First-principles data

Calculations on HfW5N6 (space group C2/m) with MS2 (remark: doubtful: it includes the strain energy of another functional's geometry) yield a heat of formation of -0.19 eV per atom. Calculations on Ti3V2CN4 (space group R-3m) with DFT (PBEsol) (remark: doubtful: it includes the strain energy of another functional's geometry) yield a heat of formation of -1.55 eV per atom. With DFT (PBEsol), we obtain for Y2RhZn (space group P4/mmm) a heat of formation of -0.58 eV per atom. Calculations on Pb3Hf2O7 (space group I4/mmm) with SevenNet-l3i5 (machine-learned potential) yield a heat of formation of -2.27 eV per atom. Calculations on Ba3VF10 (space group Cmcm) with PBE+U yield a heat of formation of -3.78 eV per atom. With r2SCAN meta-GGA, we obtain for Pd3Pt2NiGe3 (space group Pm) a heat of formation of -0.46 eV per atom. Calculations on 1T-titanium(IV) selenide (space group P-3m1) with PBE+D3(BJ) yield a heat of formation of -1.12 eV per atom. With SevenNet-0 (machine-learned potential), we obtain for Cs4MnAs2Cl12 (space group R-3m) a heat of formation of -1.46 eV per atom.